Calculated properties

We ran rev-vdW-DF2 on an ordered monolayer of the alcohol C4H10O (R-OH → RO* + H*, R = butyl, H* on a surface anion) on clean rutile TiO₂(110) slab (coverage 5.23 molecules nm⁻², 2 per surface cell) (remark: this kind of calculation missed its lab check; sensitive to the slab's thickness; such tilts were far too large; not every molecule is bonded to the surface; protons moved, so the layer isn't quite the equation's product) and found that its average angle between the molecular tails and the surface normal is 12 deg.